First-principles data

Formula	Functional	Remark	log10(k∞/s⁻¹) at 200 °C	log10(k∞/s⁻¹) at 300 °C	log10(k∞/s⁻¹) at 400 °C
the gas-phase reaction SiH3(OiPr) → SiH2 + iPrOH	transition-state theory on PBE0-D3(BJ)	not checked against measurements; the saddle lies below the separated products	-20.4	-14.5	-10.3